{"formula": "amorphous Al2O3 on amorphous SiO2", "case": "Si atom (bonded to 4 O at 1.59 to 1.68 Å; 0.2 Å into the amorphous Al2O3 from the interface) in a stack", "xc": "PBEsol ΔSCF on HSE06 geometries", "remark": "atoms' shifts narrowly missed their lab check; one small model of the interface; the frozen core made Si's shifts 12% too large in test molecules; includes this model's interface dipole", "ΔBE(Si 2p) vs. the amorphous SiO2 interior mean [eV]": -0.81, "Si 2p BE shift due to initial-state effects, relative to the average BE inside the a-SiO2 layer [eV]": -0.62, "final-state screening component of the Si 2p XPS shift from the mean line in the bulk-like region of the amorphous SiO2 [eV]": -0.19}
{"formula": "wurtzite GaN", "sg": "P63mc", "case": "F on N's site next to Mg on Ga's site, charge +1", "xc": "r²SCAN", "remark": "such values missed their lab check, which had only other elements", "mean initial-state Ga 2p binding energy shift of 2 atoms at 2.7 Å from the defect centre, relative to the pristine crystal [eV]": 1.25, "Ga 2p initial-state CLS (binding-energy scale, perfect-crystal reference) of one atom at a distance of 2.8 Å from the defect centre [eV]": 1.25, "mean initial-state Ga 2p binding energy shift of 2 atoms at 3.8 Å from the defect centre, relative to the pristine crystal [eV]": 0.09, "mean initial-state Ga 2p binding energy shift of 2 atoms at 4.0 Å from the defect centre, relative to the pristine crystal [eV]": 0.08}
{"formula": "MnOF + O⁺ dissociation channel of the isolated, rearranged MnO2F⁺ ion", "xc": "ωB97M-V//ωB97X-D3(BJ)", "remark": "not checked against measurements; unsure, as CCSD(T) disagrees; spin-contaminated", "0 K dissociation energy [eV]": 7.67}
{"formula": "a-InGaZnO4 (low density, 5.53 g/cc)", "case": "O atom (bonded to 1 In, 2 Ga and 1 Zn; 3.66 Å from the defect) at an O vacancy (charge +2; the missing O was bonded to 2 In and 1 Ga; nearest metals In at 2.5 Å, Ga at 3.0 Å, In at 3.0 Å, Zn at 3.1 Å and In at 3.3 Å)", "xc": "r²SCAN", "remark": "not checked against measurements; a learned potential made the glass; without the cell's charged background, about 0.2 eV higher per unit of positive charge; with the core hole its sign may differ", "initial-state O 1s core-level binding energy shift relative to the O average in the defect-free film [eV]": 0.16, "initial-state contribution to the O 1s binding energy shift, referenced to the same atom with no defect present [eV]": -0.19}
{"formula": "wurtzite AlN with Mg on 16.7% of the cation sites and Si on 16.7% of the cation sites", "case": "(0001) film at -3% biaxial strain, one quasi-random Al32Mg8Si8N48 cell", "xc": "PBEsol", "remark": "not checked against measurements", "lattice constant a [Å]": 3.032, "lattice constant c [Å]": 5.084}
{"formula": "amorphous HfO2 film on a monolayer of MoS2", "case": "Hf atom (bonded to 5 O at 1.93 to 2.13 Å; 2.6 Å from the defect's centre; 2.2 Å into the amorphous HfO2 from the interface) at an O vacancy (charge +2; 2.1 Å into the amorphous HfO2 from the interface) in a stack", "xc": "r2SCAN ΔSCF on HSE06+D3(BJ) geometries", "remark": "atoms' shifts narrowly missed their lab check; one small model of the interface; the frozen core made Hf's shifts 21% too large in test molecules", "Hf 4f binding energy shift with respect to the same atom without the defect [eV]": 0.44}
{"formula": "α-Al2O3", "case": "(N_O–Cl_O) defect complex, charge 0, atom: N with 4 Al at 1.83 to 1.92 Å, part of the defect", "xc": "PBEsol ΔSCF on r2SCAN geometries", "remark": "such values missed their lab check", "N 1s binding energy minus that of nitrogen substituting for oxygen in charge state -1 [eV]": 0.59}
{"formula": "gaseous RuBr4⁻", "case": "anion of: ruthenium tetrabromide", "xc": "ωB97M-V//ωB97X-D3(BJ)", "remark": "a ground state's spin is unsure", "ground-state spin multiplicity (2S + 1)": 4}
{"formula": "hcp Ru(0001) with a flat, clean surface", "case": "primitive surface cell", "xc": "r²SCAN", "Δd12 [%]": -4.2}
{"formula": "inward diffusion of P at the Al-terminated γ-TiAl(110) surface", "case": "indices of the four-atom cell, 1.5 P atoms/nm², from its most stable site on the surface to that up to 2.15 Å deep", "xc": "r2SCAN+rVV10 + harmonic transition-state theory on rescaled rev-vdW-DF2 geometries and vibrations", "remark": "not checked against measurements; the slab may have a lower magnetic state; the saddle leads to a state with a displaced host atom", "log₁₀ k (T = 200 °C, k in s⁻¹)": -12.3, "log₁₀ k (T = 300 °C, k in s⁻¹)": -8.0, "log₁₀ k (T = 400 °C, k in s⁻¹)": -5.0}
{"formula": "splitting of Mo(CH2CHCH2)(CO)* into co-products Mo(CH2CHCH2)* and CO* on the (111) face of molybdenum", "xc": "RPBE//rev-vdW-DF2", "remark": "the saddle has no imaginary mode on a rigid slab", "activation energy from the adsorbed reactant [eV]": 0.03}
{"formula": "the gas-phase dissociative electron attachment e⁻ + Pd(hfac) → Pd + hfac⁻", "case": "hfac: hexafluoroacetylacetonato", "xc": "B2GP-PLYP-D3(BJ)//ωB97X-D3(BJ)", "remark": "not checked against measurements", "thermodynamic energy threshold E_thr at 0 K [eV]": -1.08}
{"formula": "Sn2GaNb5", "sg": "I4/mcm, tetragonal", "case": "r2SCAN structure", "xc": "r2SCAN with spin–orbit coupling + Boltzmann transport with a constant relaxation time", "remark": "the same calculation in r2SCAN missed its lab check on Hall coefficients for a constant mean free path", "ordinary Hall coefficient for B ∥ a and ωcτ ≪ 1 at 295 K (RH < 0 for electrons) [×10⁻¹⁰ m³/C]": 1.05, "ordinary Hall resistivity per unit field ρH/B at 295 K for weak B along c (negative for electron-like conduction) [×10⁻¹⁰ m³/C]": -20.7, "ordinary Hall coefficient R0 in the weak-field limit at 295 K, averaged over directions (negative for electron-like carriers) [×10⁻¹⁰ m³/C]": -6.19}
{"formula": "amorphous ternary oxide containing indium and gallium in a mole ratio of 1 to 2", "case": "In atom (neighbours O at 2.10, 2.16, 2.18, 2.21, 2.23 and 2.45 Å; nearest metal Ga at 3.18 Å; 4.3 Å from the defect) at an O vacancy (charge +1; the missing O was bonded to 1 In and 2 Ga; nearest metals Ga at 1.8 Å, Ga at 2.0 Å, In at 2.3 Å, In at 3.3 Å and Ga at 3.5 Å)", "xc": "LAK on r2SCAN geometries", "remark": "a learned potential made the glass; it may ionize in a larger cell; this form is never the stable one in HSE06", "s contribution to the local spin moment in the PAW sphere [electrons]": 0.004, "spin-up minus spin-down p occupancy of the atom's PAW sphere [electrons]": 0.002, "d-orbital spin population in the atom's PAW sphere [electrons]": 0.001}
{"formula": "otherwise Br-terminated Si(001)-(2×1)", "case": "reaction SiH3CH3(g) → SiH2CH3* + H* (dissociative adsorption) at the two atoms of one dimer (bare Si and bare Si), 2.36 nm² cell", "xc": "HSE06-D3(BJ)//r2SCAN+rVV10", "remark": "r2SCAN+rVV10 missed its lab check on barriers", "activation energy from the adsorbed state [eV]": 0.30, "ETS relative to separated reactants [eV]": -0.62, "activation energy of the reverse reaction [eV]": 1.96}
{"formula": "TiO2 (anatase, 8 f.u.) with Sc on 1 of the Ti sites and F on 1 of the O sites", "case": "lowest arrangement found, stress-free, space group Cmm2, the ideal anatase cell's axes a ≤ b", "xc": "PBEsol", "remark": "the same calculation in PBEsol on the r2SCAN+rVV10 structure missed its lab check", "ε∞,aa": 5.90, "optical dielectric constant along the b axis": 6.36, "electronic (ion-clamped) permittivity along c": 5.77}
{"formula": "the gas-phase dissociative ionization e⁻ + AlH2(NMe3) → AlH2⁺ + NMe3 + 2 e⁻", "xc": "B2GP-PLYP-D3(BJ)//ωB97X-D3(BJ)", "remark": "not checked against measurements", "thermodynamic energy threshold E_thr at 0 K [eV]": 8.25}
{"formula": "PdLi2", "sg": "P6/mmm, hexagonal", "case": "r2SCAN structure", "xc": "HSE06 + Boltzmann transport with a constant relaxation time", "remark": "the same calculation in r2SCAN missed its lab check on Hall coefficients for a constant mean free path; the lattice has imaginary phonons at 295 K in one or more functionals; so anisotropic that a polycrystal's value can lie far from the mean", "ordinary Hall coefficient for B ∥ a and ωcτ ≪ 1 at 295 K (RH < 0 for electrons) [×10⁻¹⁰ m³/C]": -1.05, "ordinary Hall resistivity per unit field ρH/B at 295 K for weak B along c (negative for electron-like conduction) [×10⁻¹⁰ m³/C]": -0.665, "ordinary Hall coefficient R0 in the weak-field limit at 295 K, averaged over directions (negative for electron-like carriers) [×10⁻¹⁰ m³/C]": -0.921}
{"formula": "rutile SnO2", "sg": "P4_2/mnm, tetragonal", "case": "Ta_Sn", "xc": "DD-RSH-CAM + a hydrogenic model with r2SCAN's band mass", "remark": "spin-orbit coupling matters here, and is left out; less sure for a partly filled d or f shell; the host's gap may be too wide; this method missed its lab check", "transition level ε(+/0) measured from the VBM [eV]": 4.12, "transition level ε(+/0) measured down from the CBM [eV]": 0.03}
{"formula": "amorphous ternary oxide containing gallium and zinc in a mole ratio of 1 to 1", "case": "O vacancy holding one H (charge 0; as H on metal; the missing O was bonded to 2 Ga and 1 Zn; nearest metals Ga at 1.9 Å, Ga at 1.9 Å, Zn at 2.0 Å, Ga at 3.6 Å and Ga at 3.6 Å)", "xc": "HSE06", "remark": "not checked against measurements; a learned potential made the glass; it may ionize in a larger cell", "relative energy E_rel (zero at the mean of the two neighboring charge states, positive for a never-stable form) [eV]": 0.52}
{"formula": "decomposition of surface-bound SiI3N(CH3)2 to surface-bound N(CH3)2 and SiI3 on silicon-terminated tetragonal MoSi2(112)", "xc": "optB88-vdW//rev-vdW-DF2", "remark": "not checked against measurements", "ΔE of reaction with adsorbates at infinite separation [eV]": -1.15}
{"formula": "NiSi", "sg": "Pnma, orthorhombic", "case": "0.2 at.% excess Ni", "xc": "r2SCAN + transition-state theory with r2SCAN vibrations", "remark": "this method missed its lab check on diffusion in compounds; a lower path may exist", "Arrhenius activation energy of the a-axis net-transport diffusion coefficient (not the tracer one) of Si at 300 °C [eV]": 2.05, "log10 of the mass-transport (non-tracer) diffusion coefficient of Si along the a axis in cm²/s at 100 °C": -29.9, "log10 of the mass-transport (non-tracer) diffusion coefficient of Si along the a axis in cm²/s at 300 °C": -20.3, "log10 of the mass-transport (non-tracer) diffusion coefficient of Si along the a axis in cm²/s at 400 °C": -17.6, "frequency factor D0 for net Si transport along a (not the tracer value) [cm²/s]": 0.005, "ΔV* for Si diffusion ∥ a (net transport, not tracer) [atomic volumes]": 1.02}
{"formula": "gaseous Zr(OH)2", "case": "name: dihydroxozirconium", "xc": "B2GP-PLYP-D3(BJ)//ωB97X-D3(BJ)", "remark": "the singlet is spin-contaminated, so the true gap may differ much; a ground state's spin is unsure", "ΔE_elec(singlet − triplet) [eV]": 0.05}
{"formula": "baddeleyite (ZrO2)", "case": "(V_O–Cl_O) defect complex, charge -2, spin 1/2, on the O site with 4 Zr at a mean 2.21 Å and the O site with 3 Zr at a mean 2.09 Å, about C1 symmetry, nucleus: Zr with 6 O at 2.10 to 2.30 Å, with the most spin", "xc": "HSE06", "remark": "not checked against measurements", "quadrupole interaction constant eQV_zz/h for zirconium-91 [MHz]": -30.8, "asymmetry parameter η": 0.47}